Crystal	Space group	Case	Theory	Remark	Result
B2 RhGa(110) surface	Pm-3m, No. 221	film thickness 4.2 Å	r²SCAN	-	mean distance to the nearest neighbour 2.590 Å; distance between the film's outermost nuclei 2.247 Å; shortest distance between two atoms 2.590 Å
CuClI(100) surface	P-1, No. 2	film thickness 8.1 Å	r²SCAN	-	mean distance to the nearest neighbour 2.328 Å; distance between the film's outermost nuclei 7.500 Å; shortest distance between two atoms 2.197 Å
Mn6Ge2P	P-62m	(10-10) surface, 16.4 Å film	r²SCAN	-	mean distance to the nearest neighbour 2.411 Å; distance between the film's outermost nuclei 15.13 Å; shortest distance between two atoms 2.294 Å
AgGaOS(001) surface	P21/c, No. 14	film thickness 11.6 Å	GGA-PBEsol	-	mean distance to the nearest neighbour 2.055 Å; distance between the film's outermost nuclei 11.08 Å; shortest distance between two atoms 1.743 Å
TaWReS6	Cm	sheet, 2 layers	r²SCAN+D3(BJ)	-	mean distance to the nearest neighbour 2.399 Å; height between the outermost atoms 9.388 Å; mean spacing of the layers 6.212 Å
AgAl(100) surface	P4/nmm, No. 129	film thickness 4.3 Å	r²SCAN	-	mean distance to the nearest neighbour 2.767 Å; distance between the film's outermost nuclei 2.803 Å; shortest distance between two atoms 2.728 Å
AgSnMnTe3	-	(001)-oriented slab, thickness: approx. 9 Å, indexing: ordered cell, substitution: Se for outermost Te	GGA-PBEsol	-	mean distance to the nearest neighbour 2.729 Å; height between the outermost atoms 7.104 Å; distance from a replaced site to the nearest atom of the rest of the film 2.614 Å
W3Mo2(010) surface	Fmmm, No. 69	film thickness 6.7 Å	r²SCAN	-	mean distance to the nearest neighbour 2.682 Å; distance between the film's outermost nuclei 4.337 Å; shortest distance between two atoms 2.677 Å
YAgSnTe3(010) surface	P21/m, No. 11	film thickness 8.5 Å	HSE	-	mean distance to the nearest neighbour 2.880 Å; distance between the film's outermost nuclei 7.597 Å; shortest distance between two atoms 2.753 Å
YAg2GaAl(100) surface	P4/nmm, No. 129	film thickness 8.3 Å	r²SCAN	-	mean distance to the nearest neighbour 2.682 Å; distance between the film's outermost nuclei 6.697 Å; shortest distance between two atoms 2.499 Å
CsInBr3	Fm-3m	(110) surface, 16.1 Å film	HSE	-	mean distance to the nearest neighbour 2.941 Å; distance between the film's outermost nuclei 15.48 Å; shortest distance between two atoms 2.595 Å
Al2GaP2As	Imm2	(010) surface, 7.8 Å film	r²SCAN	-	mean distance to the nearest neighbour 2.350 Å; distance between the film's outermost nuclei 6.335 Å; shortest distance between two atoms 2.323 Å
Sc6Au5Ag	-	(010)-oriented slab, film thickness ~7 Å, {110}-oriented with respect to the parent cubic axes, Cu in place of the outermost Au	GGA-PBEsol	-	mean distance to the nearest neighbour 2.748 Å; height between the outermost atoms 4.611 Å; distance from a replaced site to the nearest atom of the rest of the film 2.642 Å
Sr2BiI	-	(11-20)-oriented slab, thickness: approx. 10 Å, indexing: ordered cell, substitution: P for outermost Bi	GGA-PBEsol	-	mean distance to the nearest neighbour 3.031 Å; height between the outermost atoms 6.950 Å; distance from a replaced site to the nearest atom of the rest of the film 2.857 Å
BaLaSi2(100) surface	Cmcm, No. 63	film thickness 4.6 Å	r²SCAN	-	mean distance to the nearest neighbour 2.792 Å; distance between the film's outermost nuclei 4.123 Å; shortest distance between two atoms 2.435 Å
YCuBC	P4/nmm	(100) surface, 5.3 Å film	r²SCAN	-	mean distance to the nearest neighbour 1.870 Å; distance between the film's outermost nuclei 3.572 Å; shortest distance between two atoms 1.409 Å
Sc5RuPd4(110) surface	P4/mmm, No. 123	film thickness 9.1 Å	r²SCAN	-	mean distance to the nearest neighbour 2.725 Å; distance between the film's outermost nuclei 6.994 Å; shortest distance between two atoms 2.606 Å
KNaPdS2(010) surface	Cmc21, No. 36	film thickness 16.5 Å	HSE	-	mean distance to the nearest neighbour 2.586 Å; distance between the film's outermost nuclei 15.54 Å; shortest distance between two atoms 2.348 Å
Pt4In	I4/m	(100) surface, 12.5 Å film	r²SCAN	-	mean distance to the nearest neighbour 2.713 Å; distance between the film's outermost nuclei 11.37 Å; shortest distance between two atoms 2.641 Å
Zr2PtSi2Ge(100) surface	Pmn21, No. 31	film thickness 6.0 Å	r²SCAN	-	mean distance to the nearest neighbour 2.543 Å; distance between the film's outermost nuclei 4.398 Å; shortest distance between two atoms 2.347 Å
CdHgTe2	P21/c, No. 14	2D sheet, 3L	rVV10	-	mean distance to the nearest neighbour 2.767 Å; height between the outermost atoms 17.29 Å; mean spacing of the layers 6.650 Å
ScGaN2(010) surface	Cm, No. 8	film thickness 8.4 Å	HSE	-	mean distance to the nearest neighbour 1.934 Å; distance between the film's outermost nuclei 6.933 Å; shortest distance between two atoms 1.812 Å
CsRbCaCl4(100) surface	I4mm, No. 107	film thickness 8.0 Å	r²SCAN	-	mean distance to the nearest neighbour 2.877 Å; distance between the film's outermost nuclei 5.829 Å; shortest distance between two atoms 2.655 Å
Sn5S6	C2/m	(110) surface, 11.8 Å film	HSE	-	mean distance to the nearest neighbour 2.578 Å; distance between the film's outermost nuclei 10.63 Å; shortest distance between two atoms 2.503 Å
Ta4GeSi	-	(101)-oriented slab, ≈8 Å thick, Ge → Pd substitution at the outermost Ge sites	GGA-PBEsol	-	mean distance to the nearest neighbour 2.576 Å; height between the outermost atoms 6.311 Å; distance from a replaced site to the nearest atom of the rest of the film 2.628 Å
Fe5CoNi4(110) surface	P4/m, No. 83	film thickness 7.9 Å	r²SCAN	-	mean distance to the nearest neighbour 2.425 Å; distance between the film's outermost nuclei 7.129 Å; shortest distance between two atoms 2.388 Å
W2CoNi(010) surface	C2/m, No. 12	film thickness 6.9 Å	GGA-PBEsol	doubtful	mean distance to the nearest neighbour 2.457 Å; distance between the film's outermost nuclei 5.343 Å; shortest distance between two atoms 2.387 Å
MgScGa	-	(110)-oriented slab, ≈9 Å thick, Sc → La substitution at the outermost Sc sites	GGA-PBEsol	-	mean distance to the nearest neighbour 2.737 Å; height between the outermost atoms 7.702 Å; distance from a replaced site to the nearest atom of the rest of the film 2.956 Å
Li2BaSiTe4(100) surface	I-42m, No. 121	film thickness 7.5 Å	HSE	-	mean distance to the nearest neighbour 2.687 Å; distance between the film's outermost nuclei 7.004 Å; shortest distance between two atoms 2.485 Å
FeCu2Al4(11-20) surface	R-3m, No. 166	film thickness 10.2 Å	r²SCAN	-	mean distance to the nearest neighbour 2.465 Å; distance between the film's outermost nuclei 8.322 Å; shortest distance between two atoms 2.431 Å
Al2PAs(11-20) surface	P-6m2, No. 187	film thickness 5.5 Å	GGA-PBEsol	-	mean distance to the nearest neighbour 2.390 Å; distance between the film's outermost nuclei 4.778 Å; shortest distance between two atoms 2.316 Å
HfCuGeSi(100) surface	P4/nmm, No. 129	film thickness 11.1 Å	r²SCAN	-	mean distance to the nearest neighbour 2.492 Å; distance between the film's outermost nuclei 9.433 Å; shortest distance between two atoms 2.239 Å